DFT results

With PET-OMat-S (machine-learned potential), we obtain for Al substituting for Zn in Mg2ZnO3 [P-3m1] (1 in 4) a substitution energy E_sub of -0.75 eV. With PET-OMAD-S+D3(BJ) (machine-learned potential), we obtain for trigonal CaMg₂PBi [P3m1] a wavenumber of the lowest-lying optical phonon at the Brillouin zone centre (negative if imaginary) of 109.2 cm^-1. Calculations on a trigonal ordered LiBa₀.₅Sr₀.₅Sb(112̄0) slab [P3̄m1] (4.8 Å film) with DFT (PBEsol) yield an ionization potential (IP) of 3.14 eV. Calculations on a CsCl-type CdLu(110) slab [Pm3̄m] (10.2 Å film) with rev-vdW-DF2 yield a WF of 3.83 eV. Calculations on an orthorhombic BiF₂Cl(001) slab [Cmcm] (14.3 Å film) with vdW-DF3-opt1 yield an electron affinity of 4.92 eV. With DFT (PBEsol), we obtain for BaPd2Ge [R-3m] a mean density of states in a window of roughly ±0.2 eV centred on EF of 0.600 states/eV per atom and a ⟨vF⟩ of 5.526 10⁵ m/s. With AM05, we obtain for orthorhombic W-Ru-Cu-Al compound W₂RuCuAl₄ [Pmm2] a mean density of states in a window of roughly ±0.4 eV centred on EF of 0.539 states/eV per atom. With r2SCAN meta-GGA, we obtain for substitutional Sn on the Sb site (next to 2 Au and 3 Se) in monoclinic AuSb₃Se₃ [P2₁/m] (1 in 12) a lattice parameter along the a axis of 8.158 Å, a unit-cell parameter b of 3.971 Å, a length of lattice vector c of 11.47 Å, an avg. dopant–NN distance (5 neighbors) of 2.801 Å and a relative variation of the volume per atom of -0.263 %. Calculations on substitutional Si on the Ga site (5-fold site) in orthorhombic La-Cu-Ga-Sn compound La₂Cu₄Ga₃Sn [C222] (1 in 9) with HISS yield a mean density of states in a window of roughly ±0.4 eV centred on EF of 0.384 states/eV per atom. With DFT (PBEsol), we obtain for tetragonal Cu-Ni-Al-Ru compound CuNiAl₄Ru₄ [P4/m] a ΔHf of -0.44 eV atom⁻¹. Calculations on the (010) surface of LaCrOSe2 [C2/m] (3.9 Å film) with HSE06 hybrid DFT yield an ionization potential (IP) of 5.57 eV. With DFT (PBEsol), we obtain for an orthorhombic ordered Ga₀.₄Al₀.₆P₀.₈As₀.₂(010) slab [Imm2] (3.9 Å film) an ionization potential (IP) of 5.71 eV. Calculations on a neutral vacancy on the Hf sublattice in rhombohedral strontium hafnium zirconium nitride SrHfZr₂N₄ [R3m] (32-atom cell, from the pure elements) with HSE06 hybrid DFT (remark: doubtful: it includes the strain energy of another functional's geometry) yield a formation enthalpy of 4.91 eV. Calculations on a (112̄0)-oriented surface of trigonal BaTa₂O₆ (barium metatantalate) [P3̄1m] (10.7 Å film) with DFT (PBEsol) yield a calculated bandgap energy of 4.00 eV. In experiments on bulk BaTa2O6 (orthorhombic), the band gap is 4.1 eV. With MACE-MPA-0 (machine-learned potential), we obtain for substitutional K on the Sr site (7-fold site) in rhombohedral Sr-Hg-Pb compound Sr₄HgPb₂ [R3̄m] (1 in 16) a substitution energy E_sub of 0.85 eV. With r2SCAN meta-GGA, we obtain for the (10-10) surface of Sc3Rh4Cu [R-3m] (3.8 Å film) a WF of 3.71 eV. Calculations on a trigonal Ni-Cu compound NiCu₅(101̄0) slab [P3̄m1] (6.5 Å film) with PET-OMat-S (machine-learned potential) yield a surface energy of 1.76 J m⁻². Calculations on a neutral vacancy on the N sublattice (next to 1 Sc and 5 Y) in monoclinic yttrium scandium nitride YScN₂ [C2/m] (32-atom cell, from the pure elements) with r2SCAN meta-GGA yield a formation enthalpy of 3.85 eV. With WC, we obtain for monoclinic Mg-Zn-Al compound Mg₂Zn₃Al₂ [C2/m] a mean density of states in a window of roughly ±0.2 eV centred on EF of 0.309 states/eV per atom. With r2SCAN+D3(BJ), we obtain for Hg substituting for Ga (site 1 of 3) in monoclinic GaTe [C2/m] (16.7% Hg) (remark: doubtful) a total spin magnetic moment of the cell of 0.169 μ_B and a largest on-site spin moment of 0.101 μ_B. Calculations on a triclinic mercury thallium sulfide HgTl₄S₂(100) slab [P1̄] (15.5 Å film) with HISS+SOC (remark: doubtful: it includes the strain energy of another functional's geometry) yield a surface energy of 0.15 J m⁻². Calculations on rhombohedral ordered CaSn₀.₇₅Ge₀.₂₅N₂ [R3̄m] with HSE06 hybrid DFT yield a calculated largest energy gap near the Fermi level of 2.551 eV and a calculated HOMO-LUMO gap of 2.551 eV. Calculations on a cubic Hf-Ir-Cu-Al compound HfIrCuAl(110) slab [F4̄3m] (6.6 Å film) with r2SCAN+SOC yield a WF of 4.20 eV. With r2SCAN meta-GGA, we obtain for the (100) surface of Zr2RuGe2 [P4/mbm] (6.4 Å film) a WF of 4.01 eV.